Formula & Symmetry & Case & Method & Remark & Result \\
\hline
AlScB2N4 & Pm & - & r²SCAN & doubtful & harmonic average of the effective mass of holes over crystal directions 1.712 m0 \\
Al2PtLi & Fm-3m & neutral v_{Al}, calculated in a cell of 32 atoms & LDA & - & N(E) within ~0.4 eV of E_F 0.281 states/eV per atom \\
rock-salt SnTe & - & neutral v_{Te}, Te-rich limit, 32-atom supercell & PBEsol & doubtful & energy of formation 2.07 eV \\
InAl5N6 & Cm & - & PBEsol & - & density ρ 4.119 g/cm³; average nearest-neighbour interatomic distance 1.906 Å; cell length a 16.59 Å; unit-cell parameter b 3.169 Å; c-axis lattice parameter 5.119 Å; conventional-cell β 90.25 degrees \\
1T-TiSe2 & P-3m1 & sheet, 2 layers & PBE+D3(BJ) & - & average nearest-neighbour interatomic distance 2.544 Å; thickness d from the bottommost to the topmost atom 9.080 Å; average interlayer spacing 5.941 Å \\
RuNiCo(010) slab & Imm2 & 3.5 Å slab & LDA & doubtful: it includes the strain energy of another functional's geometry & surface energy γ 3.50 J/m² \\
Ga4Ti2Zr & I4/mmm & Hf_{Zr}, 1 of 4 replaced & PBEsol & - & N(E) within ~0.4 eV of E_F 0.662 states/eV per atom \\
ordered Al0.75In0.25 & I4/mmm & Pb_{Al} (site 2 of 2), 1 of 24 replaced & PBEsol & - & substitutional energy 0.72 eV \\